First-principles data

With HSEsol, we obtain for a neutral vacancy on the palladium sublattice (V_Pd) in Ga1 Mg1 Pd4 Zn2 in P4/mmm, tetragonal (supercell of 32 atoms) a density of states within about 0.4 eV of the Fermi level of 0.267 states/eV per atom.